Computed values

| Compound | Method | Energy of the doublet relative to the quartet [kJ/mol] |
|---|---|---|
| gaseous Ru(CH3O)F4 | PBE0-D3(BJ)//ωB97X-D3(BJ) | 45.7 |
| gaseous Ru(CH3CH2O)F4 | r2SCAN-D4//ωB97X-D3(BJ) | 55.8 |